Calculated properties

Crystal & Space group & System & Method & Remark & Result \\
\hline
InAlO3 & P63/mmc & Si on Al's site, in the growth that favours it most & r2SCAN with HSE06 band edges & - & defect formation energy of the +1 charge state for EF at the valence band edge -1.96 eV; defect formation energy of the 0 charge state for EF at the valence band edge 2.05 eV \\
Ag2Zn3F8 & C2/m & Li-on-Zn substitution, site 2a at 0 0 0 & HSE06 hybrid DFT & further charges may be stable & E(0/-1) - E_VBM 0.86 eV; E_CBM - E(0/-1) 2.74 eV \\
TiPt5Ga & P4/mmm & (100) slab, top layer TiPt2, then Pt3Ga & r2SCAN meta-GGA & - & work function 4.97 eV \\
wurtz-stannite AgCd2GaS4 & - & Mn-on-Ga substitution & r2SCAN with HSE06 band edges & - & E(+2/+1) - E_VBM 0.02 eV; E_CBM - E(+2/+1) 2.20 eV; E(+1/0) - E_VBM 0.49 eV; E_CBM - E(+1/0) 1.73 eV; E(0/-1) - E_VBM 1.07 eV; E_CBM - E(0/-1) 1.15 eV \\